Computed values

BaPd2PAs [P4/mmm, No. 123], S-for-P substitution (S_{P}), 25% S doping by revPBE (remark: doubtful) => density of states within about 0.4 eV of the Fermi level 0.390 states/eV per atom
HfTiO4 [I41md], (110) surface, 7.1 Å film by DFT-PBE => ionization energy 7.63 eV
chalcopyrite CuInS2 [I-42d], (110) surface, 9.7 Å film by DFT-PBEsol => computed band gap 0.67 eV; vs measured: bulk CuInS2 (chalcopyrite, I-42d): band gap = 1.53 eV (300 K)
WRuN2 [P3m1, No. 156], neutral interstitial C atom (C_{i}), 32 atoms/cell by DFT-PBE => density of states within about 0.4 eV of the Fermi level 0.477 states/eV per atom
TaTeF2 [P4/mmm], neutral Ta vacancy, 32-atom cell by DFT-PBEsol => mean outward shift of the defect site's first shell of neighbours 0.132 Å, largest shift of a host atom 0.548 Å
TiNbSi4 [F222, No. 22], Zn-for-Si substitution (Zn_{Si}) (14-fold site), 25% Zn doping by DFT-PBEsol => lattice constant a 4.856 Å, lattice constant b 8.241 Å, lattice constant c 8.709 Å, mean distance from the doped site to its 14 nearest neighbours 2.853 Å, change in volume per atom 3.005 %
TaNbMo2P4 [Amm2, No. 38], Hf-for-Mo substitution (Hf_{Mo}) (site 1 of 2), 1-in-6 replacement by MACE-MPA-0 (machine-learned potential) => substitution energy -1.01 eV
Ru2GeSi [P2_1, No. 4] by DFT-PBE => lattice constant a 4.807 Å, lattice constant b 4.817 Å, lattice constant c 4.825 Å
RhPd [R-3m, No. 166], (10-11) facet, film 7.0 angstroms in thickness by DFT-PBEsol => work function 5.10 eV
A15 triniobium aluminide [Pm-3n, No. 223], Mo-for-Nb substitution (Mo_{Nb}), 1-in-24 replacement by DFT-PBEsol => substitution energy -0.04 eV
SnGeSi2O8 [Imm2, No. 44], neutral O vacancy (V_{O}) (site 3 of 4), 36 atoms/cell by HSE06@PBE => computed widest gap near the Fermi level 3.192 eV, computed gap between filled and empty levels 3.192 eV
Bi4Se3SCl4 [Pm, No. 6] by MACE-MPA-0+D3(BJ) (machine-learned potential) => energy of formation -0.82 eV/atom
TiMo6 [C2/m, No. 12] by DFT-PBEsol => volume 15.3 Å³/atom
Cs3RbBr2I2 [I4mm] by DFT-PBEsol => mean electron mass 0.29 m_e
Fe7Co [Im-3m, No. 229], neutral Fe vacancy (V_{Fe}) (next to 2 Co and 6 Fe), in the iron-rich limit, using a cell of 32 atoms by SevenNet-l3i5 (machine-learned potential) => defect formation energy 1.49 eV
PtPdSi2 [Pmn2_1, No. 31], (010) facet, film 11.1 angstroms in thickness by DFT-PBE => density of states within about 0.2 eV of the Fermi level 0.315 states/eV per atom